Simulation summary

| Compound | Case | Functional | Remark | Highest filled level relative to the vacuum (on the atom's side) [eV] | Lowest empty level relative to the vacuum (on the atom's side) [eV] |
|---|---|---|---|---|---|
| single In adatom on free-standing pristine monolayer 1H-MoS2 under 4% biaxial tensile strain | adsorption site, 81-atom periodic sheet | HSE06+rVV10 on r²SCAN+rVV10 geometries | the spin state depends on the k-mesh | -4.85 | -4.51 |
| one V atom on a free-standing trigonal-prismatic (1H) MoTe2 monolayer lacking one Te atom in the upper face and the Te atom directly beneath it | adsorption site, 61-atom periodic sheet | r²SCAN+rVV10 | - | -4.60 | -4.05 |